Simulation summary

Within HSE, neutral antisite Bi on the Pd sublattice (site 7 of 7) in Bi1 Cu1 Pd14 in Amm2, no. 38 (32 atoms per supercell) is found to have a near-Fermi-level density of states (DOS, window half-width ≈ 0.4 eV) of 0.800 states/eV per atom.
A Cr substitutional on vanadium in Pd2 Pt9 V1 in P4/mmm, no. 123 (1 in every 4 substituted) was studied in GGA-PBEsol (remark: doubtful), where its substitutional energy equals 1.02 eV.